First-principles data

[HSE06] SnSe (tin selenide) [#11], ε = -3% along [100], all other strain components zero: mean electron effective mass = 0.21 m_e
[LDA] HfPtSe6Sn [#156] (remark: doubtful: the gap is so narrow that the bands may be crossed or inverted): calculated band gap = 0.06 eV
[PBEsol] B5NPSb3 [#8]: formation energy = 0.32 eV/atom
[optPBE-vdW] CuFeGa2Ir2Ti2 [#82] (remark: doubtful: it includes the strain energy of another functional's geometry): formation energy = -0.52 eV/atom
[r2SCAN-L] Ag (silver) [#229], external pressure of 5 GPa: density of states within about 0.2 eV of the Fermi level = 0.277 states/eV per atom, mean Fermi velocity = 13.98 10⁵ m/s
[r2SCAN] B2Fe2Mg [#139]: density of states within about 0.4 eV of the Fermi level = 0.376 states/eV per atom, largest spin moment on one atom = 1.827 μB, orbital moment of the most magnetic element = 0.036 μB
[SCAN] TaRhCoCu [F-43m] (remark: doubtful: it includes the strain energy of another functional's geometry): formation energy = -0.24 eV/atom
[rev-vdW-DF2] Mo2Se8TaV [#156], +0.75% strain applied along the [11-20] axis: net magnetic moment = 0.07 μB/atom
[PBEsol] Li2MgS4Si [#121] (remark: without LO-TO splitting): highest zone-center phonon frequency = 526 cm-1
[r2SCAN] O8Ti3V [#71]: volume = 10.2 Å³/atom
[r2SCAN] BaFLuTe2 [#123]: shear modulus (Hill average) = 29.66 GPa, Young's modulus (Hill average) = 74.42 GPa, elastic constant C11 = 106.8 GPa, elastic constant C12 = 25.83 GPa, elastic constant C13 = 12.91 GPa
[rVV10] C8H10N2O3 [#9], external pressure of 4 GPa: calculated smallest direct gap = 2.268 eV
[MACE-MPA-0 (machine-learned potential)] Cd2Nb2O7 (cadmium pyroniobate) [#12]: lowest optical phonon at the zone centre (negative if imaginary) = 52.85 cm⁻¹
[r2SCAN] NiPt [#38]: volume = 13.3 Å³/atom
[BEEF-vdW] CuGaSe3Zn [#9] (remark: doubtful: it includes the strain energy of another functional's geometry): formation energy = -0.54 eV/atom
[LDA] Cs3FPo [#221]: mean electron effective mass = 0.18 m_e
[r2SCAN+SOC] Cd3MgPd18Ta2 [#107]: density of states within about 0.4 eV of the Fermi level = 0.639 states/eV per atom
[rSCAN] AuCa2ClO2 [#166], +2% (0001) biaxial strain: calculated smallest direct gap = 3.213 eV
[WC] Al2GaN4Y [#65]: calculated smallest direct gap = 2.257 eV
[r2SCAN] AlAsIn4P4 [#160]: formation energy = -0.42 eV/atom
[r2SCAN] AlAs2B5N4 [#146], lattice fixed to that of B5AlN4P2: median energy of the optical transitions = 7.418 eV
[PBEsol] Al2LaLi3 [#191] (remark: doubtful: the cells may differ in a second way, such as a distortion that only some of them made, so their differences needn't come from the stated change): density of states within about 0.2 eV of the Fermi level = 0.720 states/eV per atom
[MACE-MPA-0 (machine-learned potential)] Hf3N7Ta4 [#12]: bulk modulus = 315 GPa
[MACE-MPA-0 (machine-learned potential)] BiO2PSr5 [#8]: volume = 28.0 Å³/atom